With r2SCAN with spin–orbit coupling, we obtain for Fe$_3$VZr$_2$ (space group P6$_3$/mmc) a magnetocrystalline anisotropy K of 1.08 MJ/m³, a magnetic anisotropy energy (MAE) of 0.16 meV per magnetic atom, an anisotropy field of 5.7 T, a hardness parameter κ of 2.44, a theoretical limit of the magnetic energy product (BH)_max of 45 kJ/m³ and a magnetization due to electron spin of 0.48 T.